W₂MoCo₂Ni₇ [C2/m] (-4.5% (010) biaxial strain) was studied in CHGNet 0.3.0 (machine-learned potential), where its energy difference ΔE with respect to the unstrained lattice equals 45.60 meV/atom and its mean in-plane stress (negative in compression) equals -13.12 GPa.